First-principles data

formula  space group  system  theory  remark  result  lab value
Ga2Al2AsSb3  Cm  (010) surface, 10.7 Å film  PET-MAD-S 1.6 (machine-learned potential)  -  E_surf 0.63 J m-2  -
tin telluride SnTe₃  No. 129  (100) surface, 8.8 Å film  PBEsol  doubtful: the cells may differ in a second way, such as a distortion that only some of them made, so their differences needn't come from the stated change  E_surf 0.32 J m-2  -
Co₆GaAl₅ intermetallic  No. 65  -  MACE-MPA-0 (machine-learned potential)  -  bulk elastic modulus 189 GPa  -
Ge  No. 139  -  r2SCAN  -  lattice constant a 3.454 Å; lattice parameter c 3.116 Å; density ρ 6.490 g cm⁻³; average nearest-neighbor distance 2.897 Å; mean bond length at the Ge site for 14-fold coordination 3.087 Å  Ge (Fd-3m): density 5.33 g/cm³ (300 K)